PBE+D3(BJ) gives SnGeP2 in R3m a lowest optical phonon at the zone centre (negative if imaginary) of 53.29 cm⁻¹.